Calculated properties

When tetragonal Ti<sub>4</sub>WCo<sub>5</sub> (P4/mmm) is calculated with r2SCAN, the ΔH<sub>f</sub> is -0.29 eV/atom.
We ran r2SCAN+rVV10 on tetragonal Ba<sub>8</sub>AuAs<sub>5</sub> (I-4) and found that its ΔH<sub>f</sub> is -1.32 eV/atom.
When orthorhombic ScZr<sub>5</sub>Al<sub>2</sub> (Pbam) is calculated with r2SCAN, the ΔH<sub>f</sub> is -0.29 eV/atom.
We ran r2SCAN on GaTiV3Se8 (R3m) and found that its ΔH<sub>f</sub> is -1.04 eV/atom.
We ran r2SCAN+U+rVV10 on monoclinic InTiI<sub>4</sub> (C2/m) and found that its ΔH<sub>f</sub> is -0.77 eV/atom.
We ran r2SCAN on triclinic Y<sub>6</sub>AgSi<sub>2</sub>S<sub>14</sub> (P1) and found that its ΔH<sub>f</sub> is -1.76 eV/atom.
We ran r2SCAN on tetragonal Ba<sub>2</sub>Au<sub>4</sub>In<sub>2</sub>Al (I4/mmm) and found that its ΔH<sub>f</sub> is -0.58 eV/atom.
We ran r2SCAN+rVV10 on alpha-TeI and found that its ΔH<sub>f</sub> is -0.08 eV/atom. Experiment gives it a formation enthalpy of -7.91 kJ/mol (α, 298.15 K, e.m.f.).
When tetragonal La<sub>2</sub>Ni<sub>2</sub>Al (P4/mbm) is calculated with r2SCAN, the ΔH<sub>f</sub> is -0.35 eV/atom.
When triclinic VP<sub>2</sub>O<sub>7</sub> (P-1) is calculated with r2SCAN+U, the ΔH<sub>f</sub> is -2.46 eV/atom.
When hexagonal Pr<sub>8</sub>CoGa<sub>3</sub> (P6<sub>3</sub>mc) is calculated with r2SCAN, the ΔH<sub>f</sub> is -0.36 eV/atom.
When monoclinic AgPd<sub>3</sub>Cl<sub>8</sub> (C2/m) is calculated with r2SCAN+rVV10, the ΔH<sub>f</sub> is -0.64 eV/atom.
We ran r2SCAN on monoclinic KLiTlF<sub>5</sub> (C2/c) and found that its ΔH<sub>f</sub> is -2.57 eV/atom.
We ran r2SCAN on trigonal Nb<sub>4</sub>Mo<sub>5</sub> (P-3m1) and found that its ΔH<sub>f</sub> is -0.13 eV/atom.
When FeRhIrGa (F-43m) is calculated with r2SCAN, the ΔH<sub>f</sub> is -0.46 eV/atom.
We ran r2SCAN+U+rVV10 on rhombohedral CrO(OH) (R3m) and found that its ΔH<sub>f</sub> is -1.91 eV/atom. As measured, Cr2O3(H2O) (phase not stated) has a formation enthalpy of -360 kcal/mol (298 K).
When monoclinic Ni<sub>4</sub>Au<sub>2</sub>Si<sub>7</sub> (C2/m) is calculated with r2SCAN, the ΔH<sub>f</sub> is -0.33 eV/atom.
When tetragonal Sc<sub>5</sub>SnGe<sub>2</sub> (I4/mcm) is calculated with r2SCAN, the ΔH<sub>f</sub> is -0.82 eV/atom.
We ran r2SCAN on hexagonal TaMnGaC (P6<sub>3</sub>mc) and found that its ΔH<sub>f</sub> is -0.32 eV/atom.
When Ba6P2TeBr3 (C2/m) is calculated with r2SCAN+rVV10, the ΔH<sub>f</sub> is -1.91 eV/atom.
When K3Ho2TmSe6 (C2/m, no. 12) is calculated with r2SCAN+rVV10, the ΔH<sub>f</sub> is -2.05 eV/atom.
When Li2PdNpO6 (R3) is calculated with r2SCAN, the ΔH<sub>f</sub> is -2.03 eV/atom.
We ran r2SCAN+rVV10 on triclinic C<sub>18</sub>H<sub>17</sub>FO<sub>2</sub>S (P-1) and found that its ΔH<sub>f</sub> is -0.16 eV/atom.
We ran r2SCAN+rVV10 on C6H20N2O8P2 (P21/c) and found that its ΔH<sub>f</sub> is -0.85 eV/atom.